Simulation summary

crystal	space group	case	method	calculated band gap [eV]
AuLiZr	No. 107	lattice parameters set to ZrAuCu values	MS-B86bl	0.00